NaAgO2 (P21/c) by r²SCAN → ρ 5.23 g/cm³, cohesive energy 3.17 eV per atom
Rb2LiCuO2 (I4/mmm) by r²SCAN → formation enthalpy -1.23 eV per atom
LiAcTeF2 (R-3m) by HSE06 → computed lowest direct bandgap 3.98 eV, ρ 6.51 g/cm³, E_compound − E_competing phases 19 meV/atom
Hg2SbTe (C2/m) by r²SCAN → net magnetization 0.00 μB per atom
BaYAgTe3 (Cmcm) by r2SCAN+rVV10 → bulk modulus B0 41 GPa
NaAgS (P4222) by r²SCAN → cell volume per atom 23.3 Å³/atom
K4BeP2 (I4/mmm) by r2SCAN+rVV10 → net magnetization 0.00 μB per atom
Cu3S2 (P-4m2) by r²SCAN → net magnetization 0.00 μB per atom
HfRhGe (Pnma) by r²SCAN → formation enthalpy -0.94 eV per atom
TlCuMn2Te4 (Imm2) by r2SCAN+rVV10 → formation enthalpy -0.28 eV per atom
CsPtPb4 (I4/mcm) by r²SCAN → ρ 9.03 g/cm³, E_compound − E_competing phases 15 meV/atom, cohesive energy 3.22 eV per atom, DOS at the Fermi level 0.57 per eV per atom
Rb2Be2O3 (R-3c) by r2SCAN+rVV10 → net magnetization 0.00 μB per atom